{"formula": "Y3CoO6", "sg": "Cmc21", "xc": "DFT (r2SCAN)", "highest magnetic moment on any atom [μB]": 2.71, "magnetisation μ_0M [T]": 0.35, "energy gain of the FM state over the most stable alternative spin configuration [meV per magnetic atom]": 1}